tetragonal TiCoNi$_{2}$Ge$_{2}$ (titanium cobalt nickel germanide) in P4mm, in the TiPdNi$_{2}$Ge$_{2}$ lattice
functional: DFT-HSE06
magnetic moment: 0.57 μ_B/atom

VBr2Cl in Ama2
functional: r2SCAN+rVV10
magnetic moment: 0.50 μ_B/atom

Ni2VPO7 in Cm, spins 120° spiral
functional: DFT-HSE06
magnetic moment: 0.00 μ_B/atom

rhombohedral intermetallic ZrMnZn$_{3}$Hg in R3m, +1.6% axial strain in the [0001] direction
functional: MVS
magnetic moment: 0.31 μ_B/atom

rhombohedral TlMnF$_{6}$ (thallium manganese fluoride) in R$\bar{3}$
functional: PBEsol+U
magnetic moment: 0.47 μ_B/atom

cubic intermetallic FeIrCuZn in F$\bar{4}$3m
functional: PBEsol+SOC
magnetic moment: 0.78 μ_B/atom

TiCoIrAl in P4222, on the lattice of TiCoNiAl
functional: DFT-HSE06
magnetic moment: 0.25 μ_B/atom

trigonal MnMo$_{2}$S$_{2}$Se$_{4}$ in P3m1
functional: r2SCAN+rVV10
remark: not the ground state
magnetic moment: 0.33 μ_B/atom

tetragonal YFeB (yttrium iron boride) in P4/nmm, biaxial ε$_{∥}$ = +1%, (001) plane
functional: DFT-PBEsol
remark: doubtful
magnetic moment: 0.21 μ_B/atom

hexagonal intermetallic FeRh$_{3}$ in P6$_{3}$/mmc, in the NbRh$_{3}$ lattice
functional: DFT-r2SCAN
magnetic moment: 1.11 μ_B/atom

monoclinic Sr$_{2}$CoIn$_{2}$O$_{6}$ (strontium cobalt indium oxide) in C2/m
functional: DFT-PBEsol
magnetic moment: 0.28 μ_B/atom

tetragonal intermetallic MnRh$_{2}$In in P4/mmm, ε$_{biax}$ = +2% in the (001) plane, all other strains zero
functional: optB86b-vdW
magnetic moment: 1.09 μ_B/atom

tetragonal intermetallic Pd$_{2}$CoIn in P4/mmm
functional: WC
magnetic moment: 0.46 μ_B/atom

Fe7Ni2 in P-3m1, +1.2% biaxial strain in the (0001) plane
functional: DFT-HSE06
magnetic moment: 2.48 μ_B/atom

tetragonal intermetallic Y$_{2}$FeAu in P4/mmm, biaxial ε$_{∥}$ = -1.5%, (001) plane
functional: LDA+SOC
remark: doubtful
magnetic moment: 0.00 μ_B/atom

tetragonal europium hydride chloride in P4/nmm, -1% axial strain in the [110] direction
functional: MVS
magnetic moment: 2.33 μ_B/atom

CuB2SiO6 in R-3
functional: DFT-r2SCAN
magnetic moment: 0.10 μ_B/atom

monoclinic KGeVCl$_{6}$ in C2, ferromagnetic alignment
functional: DFT-PBEsol
magnetic moment: 0.22 μ_B/atom

tetragonal intermetallic MnPd$_{8}$ in I4/mmm, FM
functional: r2SCAN-L
magnetic moment: 0.67 μ_B/atom

orthorhombic intermetallic Hf$_{2}$Ir$_{5}$Mn in Amm2
functional: DFT-PBEsol
magnetic moment: 0.39 μ_B/atom

cubic intermetallic IrNi$_{7}$ in Fm$\bar{3}$m
functional: DFT-r2SCAN
magnetic moment: 0.73 μ_B/atom

trigonal Cr$_{2}$Ga$_{2}$Se$_{5}$ (chromium gallium selenide) in P$\bar{3}$m1
functional: HSEsol
magnetic moment: 0.88 μ_B/atom

tetragonal intermetallic PuIn$_{3}$ in P4/mmm, ε$_{biax}$ = +2.4% in the (001) plane, all other strains zero
functional: DFT-HSE06
remark: not the ground state
magnetic moment: 0.00 μ_B/atom

RbCo3O6 in C2/m, -1% biaxial strain in the (010) plane
functional: DFT-HSE06
magnetic moment: 0.20 μ_B/atom